Within r2SCAN meta-GGA, the interface between NbPd3 and Si (110) is found to have a γ_int of -0.21 J m⁻². Within r2SCAN meta-GGA, the interface between GdB6 and GaN (000-1) is found to have a γ_int of 1.11 J m⁻². Within r2SCAN meta-GGA, the interface between Pd3Pb and GaN (000-1) is found to have a γ_int of 0.53 J m⁻². the interface between TiRh3 and AlP (110) was studied in r2SCAN meta-GGA, where its γ_int equals 0.32 J m⁻². Within r2SCAN meta-GGA, TaNi3 on ZnO(000-1) is found to have a γ_int of 0.31 J m⁻². the interface between Pb and AlGaN2 (0001) was studied in r2SCAN meta-GGA, where its γ_int equals 1.41 J m⁻². Within r2SCAN meta-GGA, the interface between Cd and BeTe (110) is found to have a γ_int of 0.21 J m⁻². Within r2SCAN meta-GGA, the interface between TiRu and Si (100) is found to have a γ_int of 0.98 J m⁻².